DFT results

PBEsol+SOC run on trigonal FeTaTe₂ (P3m1), atomically thin sheet, 1L finished: near-Fermi-level density of states (DOS, window half-width ≈ 0.2 eV) = 0.576 states/eV per atom, max. atomic spin moment ms = 0.830 μ_B, largest single-atom μ_orb (magnitude) = 0.027 μ_B
vdW-DF2 run on hexagonal GaAuTi₄C₂(112̄0) slab (P6̄m2), 7.6 Å thick film finished: work function Φ = 3.94 eV
DFT (PBEsol) run on trigonal Ni₂Co₃Rh (P3m1) finished: calculated Eg = 0.00 eV
EAM (force field) run on rhombohedral Ni₂PtCo₂(101̄1) slab (R3̄m), 8.9 Å thick film finished: surface energy = 2.23 J/m²
HSE06 hybrid DFT run on 6H-ZnS (P6₃mc), sulfur-site silicon (site 1 of 3), 1 of 24 replaced (remark: doubtful) finished: calculated largest energy gap near the Fermi level = 1.366 eV, net spin magnetic moment per cell = 0.500 μ_B, max. atomic spin moment ms = 0.112 μ_B [lab value: undoped ZnS (6H, P63mc): band gap 3.84 eV]
DFT (PBEsol) run on FeIr2 (C2/m), (100) surface, 14.0 Å film (remark: not the ground state) finished: near-Fermi-level density of states (DOS, window half-width ≈ 0.2 eV) = 1.203 states/eV per atom, spin polarisation in the vicinity of the Fermi level = 3.51 %, max. atomic spin moment ms = 2.244 μ_B
WC run on wolframite-type WZnO₄, zinc-site palladium, 1 of 4 replaced (remark: doubtful) finished: calculated largest energy gap near the Fermi level = 0.585 eV
HSE06 hybrid DFT run on orthorhombic VTi₂O₆(100) slab (Pnnm), 9.3 Å thick film finished: calculated Eg = 1.90 eV